Simulation summary

| compound | space group | case | method | remark | result | experimental value |
|---|---|---|---|---|---|---|
| Sc$_4$InGeC$_2$ | No. 187 | (11-20) slab, 8.2 Å film | DFT (LDA) | - | computed electronic band gap 0.0 eV | - |
| ordered GaP$_{0.5}$As$_{0.5}$ | No. 6 | substitutional Sn on the P site (site 1 of 4), 1 in 8 | DFT-HSE06 | doubtful | total spin magnetic moment of the cell 0.000 μ_B; largest atomic spin magnetic moment 0.000 μ_B | - |
| zinc-blende cadmium telluride | - | - | DFT-r2SCAN | - | lattice parameter a 6.563 Å | a = 6.477 Å (sphalerite, 298 K) |
| cerium silicide (Ce$_2$Si$_7$) | No. 65 | (110) slab, 11.4 Å film | DFT-HSE06 | - | density of states N(E) averaged over approximately E$_F$ ± 0.2 eV 0.397 states/eV per atom | - |
| Sc$_5$PdGa$_4$ intermetallic | No. 123 | (110) slab, 7.0 Å film | PET-OMAD-S (machine-learned potential) | - | γ$_{surf}$ 1.3 J m-2 | - |
| Au5Ag6Cu | Immm | (001) surface, 6.0 Å film | DFT-r2SCAN | - | E$_{vac}$ − E$_F$ 4.6 eV | - |
| TiBi$_2$ intermetallic | No. 70 | (010) slab, 10.1 Å film | DFT (LDA) | - | E$_{vac}$ − E$_F$ 4.5 eV | - |
| Rb2MgZn2Se4 | C2/m | - | DFT-r2SCAN | - | computed electronic band gap 2.6 eV | - |
| YSI | - | substitutional Cl on the S site in a sheet, 1 in 12 | DFT-HSE06 | doubtful: it includes the strain energy of another functional's geometry | ΔE$_{sub}$ 1.3 eV | - |
| AlBNP | No. 156 | substitutional Si on the B site, 1 in 9 | DSH | doubtful | total spin magnetic moment of the cell 0.250 μ_B; largest atomic spin magnetic moment 0.007 μ_B | - |
| CdHgS2 | I-42d | (110) surface, 4.1 Å film | HISS | - | computed smallest valence-to-conduction band gap at the same k-point 2.882 eV | - |
| strontium lutetium niobium oxide (Sr$_2$LuNbO$_6$) | No. 14 | (010) slab, 11.6 Å film | DFT-PBEsol | - | γ$_{surf}$ 1.2 J m-2 | - |